the gas-phase dissociative ionization e⁻ + ScMe2(OH) → ScMe2⁺ + OH + 2 e⁻ was studied in r2SCAN-D4//ωB97X-D3(BJ) (remark: not checked against measurements), where its thermodynamic threshold energy at 0 K equals 11.34 eV.

Cu on Ga's site in wurtzite GaN (P63mc) (charge 0, spin 1, about Cs symmetry, nucleus: Ga with 4 N at 1.94 to 1.95 Å, 3.23 Å from the atom with the most spin, mean of 2 alike) was studied in HSE06, where its C_Q(⁶⁹Ga) equals -3.67 MHz, its electric field gradient asymmetry parameter equals 0.67, its net spin within the atom's Voronoi cell equals 0.000 electrons, its net s-electron spin within the atom's projector augmented-wave sphere equals -0.003 electrons, its atomic p spin population ρ_p (PAW sphere) equals -0.003 electrons and its d-projected spin magnetization within the atom's PAW sphere equals 0.005 electrons.

An O atom (neighbours Zn at 2.02 Å (which has 4 O), In at 2.10 Å (5 O), In at 2.14 Å (4 O), In at 2.21 Å (5 O); 2.66 Å from the defect) at an O vacancy (charge +1; the missing O was bonded to 3 In; nearest metals In at 1.9 Å, In at 2.0 Å, In at 2.2 Å, Zn at 3.1 Å and In at 3.2 Å) in amorphous InGaZnO4 was studied in r2SCAN (remark: not checked against measurements; a learned potential made the glass; it may ionize in a larger cell; this form is never the stable one in HSE06), where its oxygen-17 isotropic hyperfine coupling (HFC) equals -82.0 MHz, its ¹⁷O hyperfine coupling A_xx (smallest-magnitude principal value) equals -68.0 MHz, its ¹⁷O hyperfine tensor eigenvalue of second-largest magnitude equals -69.0 MHz and its ¹⁷O hyperfine tensor eigenvalue of greatest magnitude equals -110 MHz.

Within r2SCAN, an O2 molecule at an interstitial site in amorphous InGaZnO with an In:Ga:Zn ratio of 2:3:1 (mean over sites beside voids, Fermi level at the conduction band minimum, against O2 gas) (remark: a learned potential made the glass; not checked against measurements, and a related check on crystals missed; without dispersion) is found to have a formation energy at charge 0 of 0.60 eV, a formation energy at charge -1 of 0.25 eV and a formation energy at charge -2 of -0.27 eV.

Within binary-encounter-Bethe (BEB) theory on Hartree-Fock orbitals with an ωB97M-V threshold, gaseous SnH2Me2 (name: dihydridodimethyltin) (remark: not checked against measurements) is found to have a total electron-impact ionization cross section Q_ion(12 eV) of 0.410 Å², a total electron-impact ionization cross section Q_ion(15 eV) of 1.62 Å², a total electron-impact ionization cross section Q_ion(20 eV) of 4.35 Å², a total electron-impact ionization cross section Q_ion(30 eV) of 7.93 Å², a total electron-impact ionization cross section Q_ion(50 eV) of 10.4 Å² and a total electron-impact ionization cross section Q_ion(70 eV) of 10.7 Å².

Within TASK on r2SCAN geometries, As-doped 3C-SiC (F-43m, 4.5×10²⁰ cm⁻³, 0.926% of C sites substituted) (periodic array of neutral dopants, at the undoped r2SCAN lattice, no spin-orbit coupling) (remark: not checked against measurements) is found to have a VBM shift upon doping, with host-core alignment of 0.008 eV, a valence-band-edge spectral weight after doping of 97 %, a percentage contribution of arsenic to the valence band maximum (VBM) of 2.0 %, a conduction-band shift ΔE_c relative to the undoped crystal, aligned at the host cores of -0.052 eV, a spectral weight retained by the conduction band edge of 99 % and an As-projected weight of the conduction-band edge of 0.9 %.

Within LDA, a 60°-aligned WSe2 (bottom)/MoSe2 (top) heterobilayer with stacking order AbA-CbC (sites lettered from the bottom, anions in capitals, strained to a common lattice, in an applied vertical field D/ε0, positive upward, atoms held fixed, steps are vacuum above minus below, without the applied field's own drop) (remark: not checked against measurements) is found to have a ΔV at D/ε_0 = -2 V/nm of -2296.2 mV, a ΔV at D/ε_0 = -1 V/nm of -1168.7 mV, a ΔV at D/ε_0 = -0.4 V/nm of -492.2 mV, a ΔV at D/ε_0 = 0 V/nm of -41.5 mV, a ΔV at D/ε_0 = 0.4 V/nm of 409.2 mV and a ΔV at D/ε_0 = 1 V/nm of 1085.3 mV.

The band of the symmetric Si-H stretch of SiH2 bonded to Cl and Sn (one mode per cell) at the reacting site after the step SiH2Cl2(g) → SiH2Cl* + Cl* (at the two atoms of one dimer (bare Si and bare Sn)) on otherwise hydrogen-saturated 2×1 silicon (001) surface (2.4 nm² cell) was studied in r2SCAN+rVV10 (remark: the product may have lower forms), where its mean bond length ⟨r⟩ of the stretching bonds equals 1.482 angstrom and its Cartesian IFC between the bonded atoms in the bond direction equals 17.0 eV/Å².